First-principles data

BaLa2PtO5 (No. 127), at 300 kelvin
functional: r²SCAN
lattice thermal conductivity κ_L: 2.6 W/(m·K)
lattice thermal conductivity κ_l in the absence of isotopic disorder: 2.6 W/(m·K)
κ_ph with boundary scattering for 100 nm grains: 2.2 W/(m·K)
lattice thermal diffusivity α_L: 1.2 mm²/s
isochoric heat capacity per unit volume: 2.25 MJ/(m³ K)
heat-capacity-weighted anharmonic phonon linewidth as a percentage of frequency: 3.0